Q: What does DFT (r2SCAN) give for a neutral germanium-on-iridium antisite defect in IrGeSe [P-1] (vs. pure elements, 36 atoms/cell)?
A: The E_form is 2.95 eV.

Task: estimate the DFT (r2SCAN) result for neutral interstitial hydrogen in AlGa4Mn [I4/mcm] (vs. pure elements, 24 atoms/cell) (remark: doubtful: it includes the strain energy of another functional's geometry).
Answer: E_form 0.49 eV

Q: What does MACE-MPA-0 (machine-learned potential) give for a neutral copper-on-antimony antisite defect in CuAgSbS4 [Imma] (vs. pure elements, 28 atoms/cell)?
A: The E_form is 1.21 eV.

Task: estimate the PET-MAD-S 1.6 (machine-learned potential) result for a neutral Ge vacancy (site 1 of 6) in Sn3Ge3Si [P1] (42-atom cell, from the pure elements).
Answer: E_form 2.23 eV

Task: estimate the optB88-vdW result for a neutral tellurium monovacancy (site 4 of 6) in PtZrHfTe6 [P3m1] (vs. pure elements, 36 atoms/cell) (remark: doubtful: it includes the strain energy of another functional's geometry).
Answer: E_form 1.65 eV

Task: estimate the SG4 result for a neutral arsenic monovacancy (site 1 of 2) in Ga5NAs4 [Imm2] (vs. pure elements, 30 atoms/cell) (remark: doubtful: it includes the strain energy of another functional's geometry).
Answer: E_form 2.41 eV

Q: What does DFT (LDA) give for a neutral hydrogen interstitial in NiSrH6 [R-3m] (vs. pure elements, 32 atoms/cell) (remark: doubtful: it includes the strain energy of another functional's geometry)?
A: The E_form is 0.69 eV.

Task: estimate the BEEF-vdW result for a neutral platinum-on-silver antisite defect in AgPtZr4 [P4/mmm] (vs. pure elements, 24 atoms/cell) (remark: doubtful: it includes the strain energy of another functional's geometry).
Answer: E_form -1.79 eV

Q: What does DFT (r2SCAN) give for a neutral nitrogen monovacancy (site 4 of 4) in InSc4Y3N8 [P-4m2] (vs. pure elements, 32 atoms/cell)?
A: The E_form is 3.13 eV.

Task: estimate the r²SCAN+SOC result for a neutral Ca interstitial in Ca4MgAg [P4/mmm] (24-atom cell, from the pure elements) (remark: doubtful: it includes the strain energy of another functional's geometry).
Answer: E_form 2.07 eV

Q: What does SevenNet-0 (machine-learned potential) give for a neutral vanadium monovacancy in a sheet of VHfS2Se2 (vs. pure elements, 36 atoms/cell)?
A: The E_form is 3.50 eV.

Q: What does DFT (r2SCAN) give for a neutral barium monovacancy in Mg2BaS3 [Immm] (vs. pure elements, 30 atoms/cell)?
A: The E_form is 7.66 eV.

Q: What does MS-B86bl give for a neutral cesium monovacancy in PtCs2Cl4 [P4/mmm] (vs. pure elements, 28 atoms/cell) (remark: doubtful: it includes the strain energy of another functional's geometry)?
A: The E_form is 4.10 eV.

Task: estimate the DFT (PBEsol) result for a neutral sulfur monovacancy (site 1 of 3) in MgBaSiS4 [P21/m] (vs. pure elements, 28 atoms/cell).
Answer: E_form 2.18 eV

Task: estimate the SevenNet-l3i5 (machine-learned potential) result for neutral interstitial hydrogen in GaIn4N5 [Imm2] (vs. pure elements, 30 atoms/cell).
Answer: E_form 0.03 eV

Q: What does r²SCAN+SOC give for a neutral tungsten-on-ruthenium antisite defect (site 2 of 2) in Ru6WV [P-6m2] (vs. pure elements, 24 atoms/cell)?
A: The E_form is 0.13 eV.

Q: What does DFT (r2SCAN) give for a neutral iridium monovacancy in SnZnPdIr [I-4m2] (vs. pure elements, 32 atoms/cell)?
A: The E_form is 0.71 eV.

Q: What does rMS-RPBEl give for a neutral copper monovacancy (site 1 of 2) in AlCu2Ni [I-4m2] (vs. pure elements, 32 atoms/cell) (remark: doubtful: it includes the strain energy of another functional's geometry)?
A: The E_form is 1.20 eV.

Q: What does r²SCAN+rVV10 give for a neutral sulfur monovacancy in a sheet of NiTeS (vs. pure elements, 36 atoms/cell)?
A: The E_form is 0.47 eV.

Q: What does DFT (r2SCAN) give for a neutral platinum monovacancy (site 3 of 5) in Pt12CrTi3 [P4/mmm] (vs. pure elements, 32 atoms/cell)?
A: The E_form is 2.05 eV.

Task: estimate the hybrid DFT (HSE06) result for a neutral selenium monovacancy (site 1 of 3) in Cd2Pb2SSe3 [P1] (vs. pure elements, 32 atoms/cell).
Answer: E_form 2.63 eV

Task: estimate the PET-MAD-S 1.6 (machine-learned potential) result for a neutral platinum-on-lanthanum antisite defect in AlGa3Pt4La2 [P-4m2] (vs. pure elements, 30 atoms/cell).
Answer: E_form 3.49 eV

Q: What does rev-vdW-DF2 give for a neutral molybdenum monovacancy in MoTaS4 [P-6m2] (vs. pure elements, 24 atoms/cell)?
A: The E_form is 6.63 eV.

Q: What does PET-OMat-S (machine-learned potential) give for a neutral Fe vacancy in CsFeCl4 [Pnma] (24-atom cell, from the pure elements)?
A: The E_form is 4.52 eV.